DFT results

Crystal	Symmetry	Case	Functional	Result
ScCrRh4Ga2 intermetallic	No. 123	-	r2SCAN	net magnetization 0.00 μB per atom
Nb8Au	I4/mmm	-	r2SCAN	avg. Bader charge (Nb) 0.19 e; avg. Bader charge (Au) -1.53 e
Li2CaCdSb2 (lithium calcium cadmium antimonide)	No. 26	-	r2SCAN	average electron effective mass 0.66 m_0
ScCu4Au intermetallic	No. 216	-	r2SCAN	compression modulus 146 GPa
LaCuGa5 intermetallic	No. 123	-	r2SCAN	ΔEf -0.32 eV/atom
RbCuAuCl6 (rubidium copper gold chloride)	No. 1	-	r²SCAN+rVV10	mean atomic volume 27.3 Å^3/atom
Pd4Zn5Al	C2/m	-	r2SCAN	⟨V_Bader⟩(Pd) 18.1 Å^3; ⟨V_Bader⟩(Zn) 12.1 Å^3; ⟨V_Bader⟩(Al) 7.1 Å^3
C22H18Cl2N2Pd	P-1	-	r²SCAN + spin-orbit coupling	hole-band spin splitting 0.00 meV; valence-band spin-splitting constant 0.00 eV Å; conduction-band spin splitting 0.00 meV; conduction band spin splitting parameter αc 0.00 eV Å
BaU2Te5	I4/mcm	-	HSE06	calculated direct band gap 0.71 eV
MgNiBN	P4/nmm	-	r2SCAN	Fermi-level DOS projected onto Ni 3d orbitals (per eV per Ni atom) 0.23; Fermi-level DOS projected onto B 2p orbitals (per eV per B atom) 0.072; Fermi-level DOS projected onto N 2p orbitals (per eV per N atom) 0.081
K2PbZnCl6	R-3	-	r²SCAN + spin-orbit coupling	hole-band spin splitting 0.00 meV; valence-band spin-splitting constant 0.00 eV Å; conduction-band spin splitting 0.00 meV; conduction band spin splitting parameter αc 0.00 eV Å
GdHCl2	No. 194	-	r²SCAN+rVV10	occupied Cl 3p band center relative to the valence band maximum -2.24 eV
Sr2RhO5 (strontium rhodium oxide)	No. 62	-	r2SCAN	calculated direct band gap 0.77 eV
Ta3WMo8 intermetallic	No. 1	-	r2SCAN	tantalum 5d occupation number per atom 3.9; band center ε_5d − EF of occupied Ta states -2.46 eV; tungsten 5d occupation number per atom 4.9; band center ε_5d − EF of occupied W states -2.65 eV; molybdenum 4d occupation number per atom 5.2; band center ε_4d − EF of occupied Mo states -2.62 eV
Rb3KZn2F9	P-3m1	-	r2SCAN	nearest-neighbour bond length d(Zn–F) 1.93 Å; nearest-neighbour bond length d(K–F) 2.46 Å; nearest-neighbour bond length d(Rb–F) 2.92 Å
YbCoO3	Pnma	-	r²SCAN+U	cobalt electric field gradient (Vzz) -2.58 ×10²¹ V/m²; EFG asymmetry parameter η at the Co site 0.24; unsigned quadrupole coupling constant (QCC) of Co 26.2 MHz; max. NQR freq. (Co) 5.58 MHz
RbAgHfTeSeS	No. 11	-	r²SCAN+rVV10	nearest-neighbour bond length d(Hf–S) 2.57 Å; nearest-neighbour bond length d(Ag–Se) 2.62 Å; nearest-neighbour bond length d(Ag–Te) 2.83 Å; nearest-neighbour bond length d(Rb–S) 3.34 Å
Pb(SCN)2	C2/c	-	r²SCAN shifted to the HSE06 gap + spin-orbit coupling	long-wavelength index of refraction 2.37; ion-clamped dielectric constant 5.63; index of refraction at 589 nm 2.56; static electronic birefringence 0.674; 589 nm birefringence 0.816; Vd 8.7
AlPaVO6	P312	-	r2SCAN	⟨V_Bader⟩(Al) 3.1 Å^3; ⟨V_Bader⟩(Pa) 15.6 Å^3; ⟨V_Bader⟩(V) 6.7 Å^3; ⟨V_Bader⟩(O) 12.5 Å^3
SrCa2Cl6 (strontium calcium chloride)	No. 162	-	r²SCAN+rVV10	strontium electric field gradient (Vzz) 0.97 ×10²¹ V/m²; EFG asymmetry parameter η at the Sr site 0.00; unsigned quadrupole coupling constant (QCC) of Sr 7.13 MHz; max. NQR freq. (Sr) 1.19 MHz; calcium electric field gradient (Vzz) 0.46 ×10²¹ V/m²; EFG asymmetry parameter η at the Ca site 0.00
Rb2Sc2PaSe6	C2/m	-	r²SCAN+rVV10	avg. Bader charge (Rb) 0.81 e; avg. Bader charge (Sc) 1.82 e; avg. Bader charge (Pa) 2.11 e; avg. Bader charge (Se) -1.23 e
AgZn2F6 (silver zinc fluoride)	No. 136	-	r2SCAN	⟨V_Bader⟩(Ag) 15.0 Å^3; ⟨V_Bader⟩(Zn) 8.7 Å^3; ⟨V_Bader⟩(F) 13.3 Å^3
Ga4SnTe7 (gallium tin telluride)	No. 31	Mössbauer hyperfine parameters of 119Sn	r²SCAN+rVV10	δ(Sn) relative to CaSnO3 or SnO2 3.31 mm/s; electric quadrupole splitting at the tin nucleus 1.08 mm/s; tin electric field gradient (Vzz) -11.7 ×10²¹ V/m²; EFG asymmetry parameter η at the Sn site 0.86
Hf2Te (hafnium telluride)	No. 12	-	r2SCAN	Fermi-level DOS projected onto Hf 5d orbitals (per eV per Hf atom) 0.78; Fermi-level DOS projected onto Te 5s orbitals (per eV per Te atom) 0.006; Fermi-level DOS projected onto Te 5p orbitals (per eV per Te atom) 0.089